* SnZnGe2O6 in R3, neutral V_Sn, 40-atom cell, μi = μi(pure element): r2SCAN+D3(BJ)-ATM (remark: doubtful: it includes the strain energy of another functional's geometry) formation energy -3.06 eV
* ZrTiN in Pmmn: r2SCAN density of states within about 0.2 eV of the Fermi level 0.676 states/eV per atom